Calculated properties

formula, case, functional, remark, "energy of molecular adsorption, with negative values meaning bound [eV]"
pristine Cu(111), "1,2-ethanedithiol adsorbed, in-plane cell area 0.88 nm²", r2SCAN+rVV10, -, -1.23
bare Ru(0001), "1-hexene adsorbed, 1.01 nm² cell", RPBE//r2SCAN+rVV10, not checked against measurements, -0.04
pristine Pt(111), "tetrakis(dimethylamido)molybdenum adsorbed, in-plane cell area 1.07 nm²", RPBE//r2SCAN+rVV10, not checked against measurements; its electronic state is in doubt, -0.07
non-crystalline Si3N4 with 4.3 surface NH2 and 4.3 surface NH per square nanometer, "iodoethane adsorbed, in-plane cell area 1.16 nm²", optB88-vdW//r2SCAN+rVV10, not checked against measurements; one patch of a glass that a learned potential made; the slab has a lower form, -0.65
"SiOCH model surface of methylated a-SiO2 (2.8 Si-CH3/nm², 1.4 OH/nm²)", "MoF6 adsorbed, in-plane cell area 1.45 nm²", HSE06-D3(BJ)//r2SCAN+rVV10, not checked against measurements; one patch of a glass that a learned potential made; the slab may have a lower form, -0.56
clean (100) surface of TiN, "tricarbonyl(trimethylenemethane)ruthenium adsorbed on a full inhibitor layer of HCOOH (bound by HCOOH → CHO2* + ½ H2; 5.6 per nm²), in-plane cell area 1.78 nm²", rev-vdW-DF2//r2SCAN+rVV10, not checked against measurements, -0.46
pristine Mo(110), "MoCl5 adsorbed on a full inhibitor layer of trimethylamine (bound by NMe3 → C3H8N* + ½ H2; 3.3 per nm²), less one molecule per cell,, in-plane cell area 1.54 nm²", optB88-vdW//r2SCAN+rVV10, not checked against measurements, -5.35
amorphous HfO2 with 6.7×10¹⁴ OH/cm², "HfCl4 adsorbed on a full inhibitor layer of aniline (bound by aniline + OH* → C6H6N* + H2O; 4.2 per nm²), in-plane cell area 1.19 nm²", r2SCAN+rVV10, not checked against measurements; one patch of a glass that a learned potential made, -0.61
pristine W(110), "MoCl5 adsorbed on a full inhibitor layer of CF3COOH (bound by CF3COOH → C2OF3* + O* + ½ H2; 3.4 per nm²), less one molecule per cell,, in-plane cell area 1.48 nm²", optB88-vdW//r2SCAN+rVV10, not checked against measurements, -2.21
"Co(0001), with a full layer of H in fcc hollows", "aniline adsorbed, 0.84 nm² cell", optB88-vdW//r2SCAN+rVV10, not checked against measurements, -0.78
amorphous Al2O3 with 7.2×10¹⁴ OH/cm², "bis(ethylbenzene)molybdenum adsorbed on a full inhibitor layer of aniline (bound by aniline + OH* → C6H6N* + H2O; 4.5 per nm²), in-plane cell area 1.11 nm²", rev-vdW-DF2//r2SCAN+rVV10, not checked against measurements; crowded by its periodic images; one patch of a glass that a learned potential made; the slab has a lower form, -0.66
amorphous TiO2 with 4.1×10¹⁴ OH/cm², "MoO2Cl2 adsorbed on a full inhibitor layer of acetic acid (bound by AcOH + OH* → C2H3O2* + H2O; 4.1 per nm²), less one molecule per cell,, in-plane cell area 1.46 nm²", ωB97M-V//r2SCAN+rVV10, not checked against measurements; one patch of a glass that a learned potential made, -0.98
"model native oxide of Cu: Cu2O(100), bridging OH coverage 5.6 per nm²", "bis(cyclopentadienyl)dimethylhafnium adsorbed, in-plane cell area 1.43 nm²", rev-vdW-DF2//r2SCAN+rVV10, not checked against measurements, -0.75